Calculated properties

1. Fm-3m MgO(100) on I4/m Ga2Te5(121): r2SCAN+rVV10 with HSE06 band edges valence band offset of the film with respect to the substrate -2.05 eV, conduction band offset of the film with respect to the substrate 3.15 eV
2. Al2O3(100) [C2/m]/BaSrTi2O6(110) [I4mm] [perovskite (100)] heterostructure: r2SCAN+rVV10 with HSE06 band edges valence band offset of the film with respect to the substrate -0.0474 eV, conduction band offset of the film with respect to the substrate 3.29 eV
3. Fm-3m NaBr(100) on Fm-3m AgBr(100): r2SCAN+rVV10 with HSE06 band edges valence band offset of the film with respect to the substrate -1.35 eV, conduction band offset of the film with respect to the substrate 2.05 eV
4. Li2AgSb(110) [F-43m]/ZrS2(0001) [P-3m1] heterostructure: r2SCAN+rVV10 with HSE06 band edges valence band offset of the film with respect to the substrate 1.83 eV, conduction band offset of the film with respect to the substrate 0.821 eV
5. RbAgO(110) [I4/mmm]/CdSe(10-10) [P63mc] heterostructure: r2SCAN+rVV10 with HSE06 band edges valence band offset of the film with respect to the substrate 0.378 eV, conduction band offset of the film with respect to the substrate 1.80 eV
6. MnTe(0001) [P63/mmc]/MoS2(0001) [P63/mmc] heterostructure: r2SCAN+rVV10 with HSE06 band edges valence band offset of the film with respect to the substrate 0.0780 eV, conduction band offset of the film with respect to the substrate -0.303 eV
7. Fm-3m Ar(110) on P2/c ScTaO4(110): r2SCAN+rVV10 with HSE06 band edges valence band offset of the film with respect to the substrate -2.95 eV, conduction band offset of the film with respect to the substrate 1.67 eV
8. Fm-3m SrS(100) on Fm-3m NiO(100): r2SCAN+rVV10 with HSE06 band edges valence band offset of the film with respect to the substrate 0.0620 eV, conduction band offset of the film with respect to the substrate -1.15 eV
9. BeO(10-10) [P63mc]/BaF2(110) [Fm-3m] heterostructure, lattice match 2: r2SCAN+rVV10 with HSE06 band edges valence band offset of the film with respect to the substrate 3.39 eV, conduction band offset of the film with respect to the substrate 4.15 eV
10. CdF2(111) [Fm-3m]/MnF2(100) [P42/mnm] heterostructure: r2SCAN+rVV10 with HSE06 band edges valence band offset of the film with respect to the substrate -2.82 eV, conduction band offset of the film with respect to the substrate -2.42 eV
11. Pnma SrSnO3(010) on P-1 Nb2Se9(001): r2SCAN+rVV10 with HSE06 band edges valence band offset of the film with respect to the substrate -0.666 eV, conduction band offset of the film with respect to the substrate 1.42 eV
12. I-42d AgInSe2(110) on F-43m InP(110): r2SCAN+rVV10 with HSE06 band edges valence band offset of the film with respect to the substrate -0.0279 eV, conduction band offset of the film with respect to the substrate -0.527 eV
13. CeO2(110) [Fm-3m]/BaSrTi2O6(100) [I4mm] [perovskite (110)] heterostructure: r2SCAN+rVV10 with HSE06 band edges valence band offset of the film with respect to the substrate 0.114 eV, conduction band offset of the film with respect to the substrate 0.286 eV
14. GaN(100) [F-43m]/SiC(100) [F-43m] heterostructure, lattice match 2: r2SCAN+rVV10 with HSE06 band edges valence band offset of the film with respect to the substrate -0.307 eV, conduction band offset of the film with respect to the substrate 0.473 eV [observed: the interface of GaN with SiC: valence band offset 0.48 eV (in size, (0001) face, type II, capacitance-voltage); the interface of SiC with GaN: conduction band offset 0.62 eV (in size, on 6H-SiC, type-II)]
15. TiO2(101) [I41/amd]/SrSb2O6(10-11) [P-31m] heterostructure: r2SCAN+rVV10 with HSE06 band edges valence band offset of the film with respect to the substrate 0.833 eV, conduction band offset of the film with respect to the substrate -0.429 eV
16. LiF(100) [Fm-3m]/Ca4Al6O13(100) [I-43m] heterostructure: r2SCAN+rVV10 with HSE06 band edges valence band offset of the film with respect to the substrate -3.57 eV, conduction band offset of the film with respect to the substrate 2.68 eV